Calculated properties

cobalt nickel silicide (CoNiSi2) [Pmc2_1] was studied in DFT (LDA), where its electronic DOS in a window of about ±0.4 eV centered on the Fermi energy equals 0.344 states/eV per atom. Within DFT-PBEsol, neutral interstitial P in ordered Ta0.5Nb0.5P [Imm2] (32-site supercell) is found to have an electronic DOS in a window of about ±0.4 eV centered on the Fermi energy of 0.325 states/eV per atom. Within DFT-PBEsol, Nb6CN2 [P-31m] is found to have an electronic DOS in a window of about ±0.4 eV centered on the Fermi energy of 0.380 states/eV per atom. A neutral Ti-on-Ir antisite in titanium iridium silicide (TiIrSi2) [P2_1/m] (32-site supercell) was studied in DFT-PBEsol, where its electronic DOS in a window of about ±0.4 eV centered on the Fermi energy equals 0.564 states/eV per atom. Within DFT-PBE, a neutral Zr-on-Hf antisite in ordered Hf0.5Zr0.5C [R-3m] (+1% biaxial strain in the (0001) plane (cubic {111}), 32-atom supercell) is found to have an electronic DOS in a window of about ±0.4 eV centered on the Fermi energy of 0.159 states/eV per atom. orthorhombic Co2P was studied in DFT-PBE (remark: doubtful), where its electronic DOS in a window of about ±0.4 eV centered on the Fermi energy equals 0.923 states/eV per atom. Within DFT-PBE, a Cu-for-Co substitution (next to 8 Co and 4 Ta) in ordered Ta0.5Nb0.5Co3 [P4/mmm] (16.7% Cu doping) (remark: doubtful: the average over energy may be far from the value at the Fermi level itself, and can even change the other way) is found to have an electronic DOS in a window of about ±0.4 eV centered on the Fermi energy of 0.710 states/eV per atom. Within revPBE, NbMoS4 [P-6m2] (under +3% of biaxial strain in the (0001) plane) is found to have an electronic DOS in a window of about ±0.4 eV centered on the Fermi energy of 0.376 states/eV per atom. A neutral Nb-on-Ti antisite in titanium niobium carbide (TiNbC2) [R-3m] (28-site supercell) was studied in DFT-r2SCAN, where its electronic DOS in a window of about ±0.4 eV centered on the Fermi energy equals 0.310 states/eV per atom. Within DFT-PBEsol, titanium niobium vanadium oxide (Ti2NbVO8) [C222] is found to have an electronic DOS in a window of about ±0.4 eV centered on the Fermi energy of 0.389 states/eV per atom, a near-EF spin polarization of 78.13 % and a highest spin magnetic moment among all atomic sites of 1.284 Bohr magnetons. Within r²SCAN+SOC, neutral interstitial Tl in Pt-Tl compound PtTl2 [I4/mcm] (24-site supercell) is found to have an electronic DOS in a window of about ±0.4 eV centered on the Fermi energy of 0.411 states/eV per atom. Within DFT (LDA), a neutral Se-on-Pt antisite in 1T-PtSe2 (-1.5% biaxial strain in the (0001) plane, 27-atom supercell) is found to have an electronic DOS in a window of about ±0.4 eV centered on the Fermi energy of 0.267 states/eV per atom. Within LAK, ordered Sn0.5Ge0.25Si0.25 [P3m1] is found to have an electronic DOS in a window of about ±0.4 eV centered on the Fermi energy of 0.099 states/eV per atom. Within rVV10, the neutral Pd vacancy in orthorhombic PdSe2 (24-site supercell) is found to have an electronic DOS in a window of about ±0.4 eV centered on the Fermi energy of 0.592 states/eV per atom. Within DFT-PBEsol, thorium ruthenium boride (ThRu2B2) [Fddd] is found to have an electronic DOS in a window of about ±0.4 eV centered on the Fermi energy of 0.361 states/eV per atom. A neutral Zr vacancy (site 1 of 2) in Zr3NbN4 [Cmmm] (32-atom cell) was studied in r²SCAN+rVV10, where its electronic DOS in a window of about ±0.4 eV centered on the Fermi energy equals 0.270 states/eV per atom. A neutral H interstitial defect in Pt-Cu-Al compound PtCuAl4 [P4/mmm] (24-site supercell) was studied in DFT-PBEsol, where its electronic DOS in a window of about ±0.4 eV centered on the Fermi energy equals 0.319 states/eV per atom. niobium hafnium telluride (NbHfTe4) [P-6m2] was studied in rev-vdW-DF2, where its electronic DOS in a window of about ±0.4 eV centered on the Fermi energy equals 0.647 states/eV per atom. C15 HfZn2 was studied in DFT-r2SCAN (remark: doubtful), where its electronic DOS in a window of about ±0.4 eV centered on the Fermi energy equals 0.852 states/eV per atom. Ag substituting for Pd in HfPdAl [F-43m] (25% Ag) was studied in WC (remark: doubtful), where its electronic DOS in a window of about ±0.4 eV centered on the Fermi energy equals 0.945 states/eV per atom. Within DFT-r2SCAN, Nb substituting for Ta in ScTaC2 [R-3m] (1 in 7) is found to have an electronic DOS in a window of about ±0.4 eV centered on the Fermi energy of 0.139 states/eV per atom. Within DFT-PBEsol, a sheet of Y4C4I3Br (remark: doubtful) is found to have an electronic DOS in a window of about ±0.4 eV centered on the Fermi energy of 0.242 states/eV per atom. Within r²SCAN+SOC, hafnium tantalum niobium carbide (HfTaNb2C4) [P4mm] is found to have an electronic DOS in a window of about ±0.4 eV centered on the Fermi energy of 0.300 states/eV per atom. A neutral Mo-on-W antisite in ordered W0.5Mo0.5N [P3m1] (+1% biaxial strain in the (0001) plane, 36-atom supercell) was studied in DFT-PBE, where its electronic DOS in a window of about ±0.4 eV centered on the Fermi energy equals 0.578 states/eV per atom.